Calculated properties

missing silicon atom with added H near the interface of amorphous SiO₂ on amorphous InGaZnO₄, a-SiO₂ side of interface 1, d = 1.8 Å
functional: TASK
remark: one site in one model; a metastable level in HSE06; includes a wider rearrangement of the stack; the same calculation in HSE06 missed its lab check
transition level above valence band of amorphous InGaZnO4 (0/-1): 1.12 eV

AlH(CH₃)₂(ads) → AlH(CH₃)(ads) + CH₃(ads) on NiAl(100) with Al termination
functional: optB88-vdW//rev-vdW-DF2
remark: this method puts whole depositions too far uphill
reaction energy (each species adsorbed separately): -0.71 eV

diffusion of the interstitial F along the Σ5 (310)[001] symmetric tilt grain boundary in θ-CuAl2
functional: GGA-PBEsol
remark: not checked against measurements
migration barrier (along [001]): 0.17 eV
migration barrier (along [1-30]): 1.36 eV
migration barrier in the easiest direction minus the bulk's: -0.08 eV
migration barrier in the easiest direction minus the bulk's, plus the segregation energy: -0.10 eV

third transition state in the aqueous cleavage of the Si-O bond of Si(CH2CH2CF3)(OH)2-OSiH3 (a cluster model of a low-k film or a silane's monolayer) by water (helped by H3PO4), 3 further explicit waters, etchant at 1 mol/L, associative path; at this point: Si-O breaks and H transfer
functional: B3LYP-D4/C-PCM
Si-O distance (bond to the leaving group): 1.937 Å
magnitude of the imaginary frequency: 683 cm-1

vacuum-separated Hf₀.₅Zr₀.₅O₂ (011) slab containing 12 cation planes and constructed from the non-centrosymmetric orthorhombic structure (space group Pca2_1), polar axis along c, alternating Hf and Zr planes, clean surfaces
functional: PBEsol on r2SCAN+rVV10 geometries
remark: not checked against measurements; it may have no barrier to the lower form; only metastable
vacuum level at the polarization's positive face minus that at its negative face: -2.69 eV

aqueous cleavage of the Ge-O bond of Ge(GeH3)2(OH)-OGeH3 (a cluster model of germanium's native oxide) by water, model with 3 extra explicit waters, reacting directly in pure water without forming an adduct
functional: ωB97M-V/SMD//B3LYP-D4
remark: this method missed its lab check
gas-phase electronic part of the Gibbs energy barrier at 25 °C: 46.0 kJ/mol
continuum solvation part of the Gibbs energy barrier at 25 °C: 4.7 kJ/mol
zero-point part of the Gibbs energy barrier at 25 °C: -7.8 kJ/mol
thermal enthalpy part of the Gibbs energy barrier at 25 °C: -3.7 kJ/mol
entropic (-TΔS) part of the Gibbs energy barrier at 25 °C: 55.5 kJ/mol

Ge, tin-sulfur pair (Sn_Ge–S_Ge), most stable geometry for each charge state
functional: HSE06 hybrid DFT
relaxation volume (charge +1, Fermi level at the valence band top): 15.1 Å³
relaxation volume (charge +1, Fermi level at the conduction band bottom): 23.2 Å³
slope of the formation energy with tensile biaxial strain in the (001) plane (charge +1, Fermi level at the valence band top): -89 meV/%
slope of the formation energy with tensile strain under uniaxial stress along [110] (charge +1, Fermi level at the valence band top, minimum over orientations): -56 meV/%
slope of the formation energy with tensile strain under uniaxial stress along [110] (charge +1, Fermi level at the valence band top, maximum over orientations): -30 meV/%

ferroelectric orthorhombic ZrO₂, chlorine interstitial
functional: HSE06 hybrid DFT
remark: this charge state isn't settled
distance from the Cl atom to its nearest neighbour, Zr (charge -5): 2.45 Å

theta-Al₂O₃ in C2/m, hydrogen-hafnium pair (Hᵢ–Hf_Al), charge +1, spin 1/2, on the Al site with 6 O at a mean 1.93 Å, about Cs symmetry, nucleus: O with 2 Al at 1.77 to 1.82 Å and 1 Hf at 2.02 Å, 2.4 Å from the atom with the most spin, mean of 2 alike
functional: r2SCAN on HSE06 geometries
remark: this charge is never the stable one
quadrupole coupling eQVzz/h of ¹⁷O: -1.69 MHz
net spin on the atom (in its Voronoi cell): 0.068 electrons

free-standing β-Ga₂O₃ (001) slab (C2/m phase) with 5 cation layers, indexed with a = 12.2 Å, b = 3.0 Å, c = 5.8 Å, no adsorbates
functional: one-shot HSE06 on r2SCAN+rVV10 orbitals and geometries
remark: not checked against measurements; the k-mesh can miss a band edge
electron affinity (from the bulk band edge, face with the higher vacuum level): 6.40 eV

Mo_2 cluster on the clean GaN(101̄0) surface, lowest-energy structure found, unreacted with the surface
functional: HSE06+D3(BJ)//r2SCAN+rVV10
remark: the same calculation in r2SCAN+rVV10 missed its lab check; the intact adatom is only metastable
binding energy per atom against isolated adatoms (positive if bound): 0.94 eV
energy to detach one atom as an isolated adatom: 1.88 eV

aqueous conversion of [Sn(NH3)(H2O)4]²⁺ (square pyramidal, singlet) to [Sn(NH3)(H2O)5]²⁺ (pentagonal pyramidal, singlet), water gained or lost referenced to the liquid
functional: ωB97M-V/SMD//B3LYP-D4 with 12 explicit outer waters and a learned potential's vibrations
remark: not checked against measurements; unsure by about 10 kJ/mol
standard Gibbs energy change at 25 °C: 12.0 kJ/mol

Si(110) surface with all other sites capped by H, band of the Si-H stretch of SiH bonded to three Si (2 modes per cell) at the reacting site after the step Ga(CH3)3(g) → Ga(CH3)2* + CH3* (at two bonded surface atoms (bare Si and bare Si)), simulation cell of 1.3 nm²
functional: rev-vdW-DF2
remark: not checked against measurements; the product may have lower forms
infrared intensity (per cell, field normal to the surface): 20 km/mol

amorphous Si₂N₂O terminated with 1.7 NH₂, 3.4 OH and 3.4 NH groups per nm², etch step (*NH)(*O)SiF2 + HF(g) + NH3(g) → (*NH)SiF3 + *OH + NH3(g) (HF breaking the Si-O back bond, with NH3 as the proton's relay; once the site has reacted with 1 HF), at the Si that loses its 1.62 Å bond, starting from F at 1.58 and 1.60 Å, O at 1.62 Å and N at 1.68 Å, 1.18 nm² surface cell
functional: transition-state theory on RPBE//r2SCAN+rVV10
remark: r2SCAN+rVV10 missed its lab check on barriers; a higher saddle may lie on the way; a proton is already shared or passed in the adsorbed state; its edge-sharing tetrahedra may be unusually reactive; one patch of a glass that a learned potential made; one site of one small amorphous model; the surface is metastable, as it has a lower form
log10 of the rate constant of crossing the barrier in s⁻¹ (from the adsorbed state, 25 °C): -25.6
log10 of the rate constant of crossing the barrier in s⁻¹ (from the adsorbed state, 250 °C): -9.8
log10 of the rate constant of crossing the barrier in s⁻¹ (from the adsorbed state, 600 °C): -1.4

monoclinic HfO₂, scandium-sulfur pair (Sc_Hf–S_O), defect charge +1, O site with CN = 3, host d(O–Hf) = 2.04–2.14 Å
functional: r2SCAN meta-GGA
Bader charge of O (one atom 3.2 Å from the defect's centre): -1.34 e
Bader charge of Hf (one atom 3.2 Å from the defect's centre): 2.62 e
Bader charge of O (mean over 3 atoms 3.3 Å from the defect's centre): -1.32 e
Bader charge of O (one atom 3.4 Å from the defect's centre, the lower in value of 2 sorts there): -1.34 e
Bader charge of O (one atom 3.4 Å from the defect's centre, the higher in value of 2 sorts there): -1.28 e
Bader charge of O (one atom 3.8 Å from the defect's centre): -1.29 e

H interstitial near the interface between HfO₂/SiO₂ and Si₀.₇₅Ge₀.₂₅(001) strained to Si, a-SiO₂, 1.3 Å from interface 1 = upper Si₀.₇₅Ge₀.₂₅(001) surface in contact with SiO₂, 1-fold Si-bonded in the +1 state, 1-fold in the -1 state
functional: HSE06 hybrid DFT
remark: one site in one model; one charge is only metastable; its rebonding leaves an atom further out short of a bond; not converged with the cell's size; this method missed its lab check; includes rebonding
mass-weighted displacement ΔQ between the charge states (+1/-1): 18.7 amu^½ Å

Ru(0001)/β-Si₃N₄(0001) CSL heterointerface containing B, one impurity atom per 1.58 nm², near-coincidence match of 25:3 surface cells, in-plane rotation 30°, misfit accommodated by straining Si₃N₄ 2.6% and 2.6%
functional: r2SCAN meta-GGA
remark: this method missed its lab check; an idealized interface, with no sites tried inside the Si3N4; a lower, rearranged form isn't counted; the fracture surfaces are metastable; includes a transfer of charge that parted faces wouldn't have
Rice-Wang change in the work of separation per solute atom (negative if embrittling) (solute on the Si3N4 fracture surface): 0.55 eV
change in the work of separation per area (solute on the Si3N4 fracture surface): 0.06 J/m²

a-Ga-Zn-O (cation ratio Ga:Zn = 1:1), Ga atom (bonded to 4 O; to 5 O without the defect; 3.81 Å from the defect) at an O vacancy (charge 0; the missing O was bonded to 4 Zn; nearest metals Zn at 1.8 Å, Zn at 1.8 Å, Zn at 1.9 Å, Zn at 3.0 Å and Ga at 3.3 Å)
functional: LAK on r2SCAN geometries
remark: such values missed their lab check; a learned potential made the glass
quadrupole coupling C_Q of ⁷¹Ga: 17.2 MHz

In-Ga-Zn oxide (amorphous, 1:4:1 metal atomic ratio), O atom (bonded to 2 In and 1 Zn; to 2 In, 1 Ga and 1 Zn without the defect; 2.87 Å from the defect) at an O vacancy (charge +2; the missing O was bonded to 2 Ga and 2 Zn; nearest metals Ga at 2.0 Å, Zn at 2.4 Å, Ga at 2.8 Å, Zn at 2.9 Å and Zn at 3.3 Å)
functional: HSE06 on r2SCAN geometries
remark: such values missed their lab check; a learned potential made the glass
quadrupole coupling C_Q of ¹⁷O: -2.39 MHz

the aqueous cleavage of the Al-N bond of Al(NH2)2(NH3)-NHAl(NH2)2(NH3) (a cluster model of AlN) by H2O2 (keeping its O-O bond), 3 further explicit waters, etchant at 1 mol/L, an alternative to the lowest path found, a path on which the metal first binds the new group
functional: LC-ωPBE-D3(BJ)/SMD//B3LYP-D4
remark: this method missed its lab check; the metal has fewer neighbors than in many solids, so may react far more easily than its film; the metal may hold too few waters; ωB97M-V's barriers on metals are below measured ones; forms with a further bridge, which can be much lower, were left out
Gibbs energy barrier at 25 °C (largest rise from the reactants or any minimum reached first): 59.8 kJ/mol

a Si vacancy near the interface of SiO2 on Si(111), 4.9 Å into the Si from interface 1, at a site bonded to 4 Si
functional: HSE06 hybrid DFT
remark: one site in one model; one charge is only metastable; a nearby site is lower; a lower state of another sort isn't counted; the defect moves or rebonds away from this site; this method missed its lab check
transition level above valence band of Si (-1/-2): 1.16 eV
transition level below conduction band of Si (-1/-2): -0.03 eV
transition level above valence band of amorphous SiO2 (-1/-2): 4.66 eV
transition level below conduction band of amorphous SiO2 (-1/-2): 2.81 eV

interstitial H near the interface of SiO2 on GaN(1-100), 0.1 Å into the amorphous SiO2 from interface 1, bonded to 1 O at charge +1, bonded to 1 Si at charge -1
functional: HSE06 hybrid DFT
remark: one site in one model; the H stays a proton, with its electrons on the stack's own atoms; this method missed its lab check
isotropic Si-29 hyperfine coupling of the atom with the most spin (charge state 0): -882.5 MHz

MgO in Fm-3m, Sc on Mg's site next to a vacancy of Mg, charge +2, spin 3/2, about C2v symmetry, nucleus: Mg with 6 O at 2.01 to 2.24 Å, 2.24 Å from the atom with the most spin, mean of 2 alike
functional: DD-PBE0 on HSE06 geometries
quadrupole coupling eQVzz/h of ²⁵Mg: 6.46 MHz
net spin on the atom (in its Voronoi cell): 0.009 electrons

adsorbate-free Co(0001), C atom (bonded to H, 2 C and Ru; C-C 1.42 Å, C-Ru 2.20 Å; one of 6 alike) of intact adsorbed (benzene)(1,3-cyclohexadiene)ruthenium, adsorbate coverage of 1.19 per nm²
functional: r2SCAN on r2SCAN+rVV10 geometries
remark: partly dissociated, with a bond stretched by over 18%
Bader charge of C (ground state): -0.04 e
range of the initial-state C 1s shifts over the like atoms (highest less lowest): 0.20 eV